harmonic transition-state theory on optB88-vdW//rev-vdW-DF2 gives the reaction SiH4* + F* → SiH3* + HF* on Si-terminated PtSi(011) (axes b < a < c) precovered with 5.1 F per nm² (1.58 nm² cell) (remark: the same calculation in rev-vdW-DF2 missed its lab check on clean surfaces' barriers; the barrier may be too high, as the path starts above the reactants' lowest state) a log10 of the reverse rate coefficient in s⁻¹ per surface site at 300 °C, for unit coverages of the reacting species of 0.0.
harmonic transition-state theory on RPBE//rev-vdW-DF2 predicts that SiH₃Cl* ⟶ SiH₂Cl* + H* on a 8.9 nm⁻² Cl-precovered, Si-terminated IrSi(011) surface (b < a < c) (1.57 nm² cell) (remark: the layer rearranges into a higher form than its reference, and a lower one may exist; the saddle has no imaginary mode on a rigid slab; DFT didn't follow the whole path) has a log10 of the reverse rate coefficient in s⁻¹ per surface site at 300 °C, for unit coverages of the reacting species of 0.1.
harmonic transition-state theory on RPBE//rev-vdW-DF2 predicts that the reaction CH3CH2OH* → CH3CH2O* + H* on Mo(110) precovered with 2.9 (CH3)3CN per nm² (1.75 nm² cell) has a log10 of the reverse rate coefficient in s⁻¹ per surface site at 300 °C, for unit coverages of the reacting species of -1.1.
harmonic transition-state theory on optB88-vdW//rev-vdW-DF2 gives the reaction Rh(EtCp)(cod)* + O* → Rh(cyclo[CCH2CH2CHCHCH2CH2CH])(EtCp)* + OH* on Rh(100) (cod: 1,5-cyclooctadiene) (remark: the same calculation in rev-vdW-DF2 missed its lab check on barriers; an adsorbate's ring lies on the surface, and has nearly left its metal) a log10 of the reverse rate coefficient in s⁻¹ per surface site at 300 °C, for unit coverages of the reacting species of -13.9.